We ran r2SCAN on Li5AlS4 (Pmmn, no. 59) and found that its m_e* along b is 0.33 m0, its electron effective mass m_e* along the a direction is 0.43 m0 and its effective electron mass in the c direction is 0.82 m0.
When Tm3Ru (Pnma) is calculated with r2SCAN, the V_zz(Ru) is 5.35 ×10²¹ V/m², the ruthenium electric field gradient (EFG) asymmetry parameter is 0.14, the size of the Ru NMR quadrupolar coupling C_Q is 59.6 MHz and the maximum ruthenium nuclear quadrupole resonance (NQR) frequency is 17.8 MHz.
We ran r2SCAN on Rh6In5Al (Cmmm, no. 65) and found that its V_zz(Al) is -0.31 ×10²¹ V/m², its aluminum electric field gradient (EFG) asymmetry parameter is 0.55, its size of the Al NMR quadrupolar coupling C_Q is 1.11 MHz and its maximum aluminum nuclear quadrupole resonance (NQR) frequency is 0.315 MHz.
When C11H20N2O3 (P1, no. 1) is calculated with r²SCAN+rVV10, the mean Bader atomic volume of carbon is 7.6 Å³, the mean Bader atomic volume of hydrogen is 6.2 Å³, the mean Bader atomic volume of oxygen is 18.1 Å³ and the mean Bader atomic volume of nitrogen is 10.6 Å³.
We ran r2SCAN on Na3Bi2ScO6 (C2/m) and found that its conduction-band density-of-states effective mass is 1.5 m0, its electron effective density of states (Nc) at 300 K is 4.7e+19 cm^-3, its energy separation to the next conduction band is 2.04 eV, its effective mass of a hole (m*_h) is 1.3 m0, its density of states effective mass of holes is 3.3 m0 and its effective density of states for holes at T = 300 K is 1.5e+20 cm^-3.
We ran r2SCAN on ErMoO4Br (P-1, no. 2) and found that its bulk-to-shear modulus ratio is 2.10, its longitudinal sound velocity v_L is 4.10 km s⁻¹, its shear sound velocity is 2.21 km s⁻¹, its v_m is 2.47 km s⁻¹, its Debye characteristic temperature is 284 K and its glass limit of κ_lat is 0.71 W m⁻¹ K⁻¹.
When HoMoO4F (P21/c) is calculated with r2SCAN, the electron effective mass m_e* along the a direction is 2.5 m0, the effective mass of electrons along the ab-plane normal is 3.1 m0 and the m_e* along b is 20 m0.
We ran r²SCAN+rVV10 on Cs2Ag2VTe4 (C222, no. 21) and found that its Ag 4d partial density of states at the Fermi level per eV per Ag atom is 0.041, its V 3d partial density of states at the Fermi level per eV per V atom is 1.23, its Te 5s partial density of states at the Fermi level per eV per Te atom is 0.002 and its Te 5p partial density of states at the Fermi level per eV per Te atom is 0.17.
We ran r2SCAN on Sr2ZnGe2 (C2/m, no. 12) and found that its Im ε_inter at ħω = 0.5 eV is 12, its Im ε_inter at ħω = 0.75 eV is 11, its Im ε_inter at ħω = 1 eV is 9.8, its Im ε_inter at ħω = 1.25 eV is 10, its Im ε_inter at ħω = 1.5 eV is 15 and its Im ε_inter at ħω = 2 eV is 18.
When V2RhIr5 (Amm2, no. 38) is calculated with r2SCAN (remark: metallic, and in good metals electrons carry most of the heat), the bulk-to-shear modulus ratio is 1.77, the longitudinal sound velocity v_L is 5.80 km s⁻¹, the shear sound velocity is 3.29 km s⁻¹, the v_m is 3.66 km s⁻¹, the Debye characteristic temperature is 455 K and the glass limit of κ_lat is 1.2 W m⁻¹ K⁻¹.
When YBi2O4Br (P4/mmm, no. 123) is calculated with r2SCAN, the 4d-projected electron count per Y site in the occupied bands is 1.1, the barycentre of the filled part of the Y 4d band referenced to the valence band edge E_v is -3.00 eV, the 6s-projected electron count per Bi site in the occupied bands is 1.7, the barycentre of the filled part of the Bi 6s band referenced to the valence band edge E_v is -8.32 eV, the 6p-projected electron count per Bi site in the occupied bands is 1.4 and the barycentre of the filled part of the Bi 6p band referenced to the valence band edge E_v is -3.49 eV.
When RhIr2Al3 (P4/mmm, no. 123) is calculated with r2SCAN (remark: metallic, and in good metals electrons carry most of the heat), the electronic thermal conductivity from the Wiedemann–Franz law at 300 K is 140 W m⁻¹ K⁻¹, the bulk-to-shear modulus ratio is 1.89, the longitudinal sound velocity v_L is 5.89 km s⁻¹, the shear sound velocity is 3.28 km s⁻¹, the v_m is 3.65 km s⁻¹, the Debye characteristic temperature is 458 K and the glass limit of κ_lat is 1.2 W m⁻¹ K⁻¹.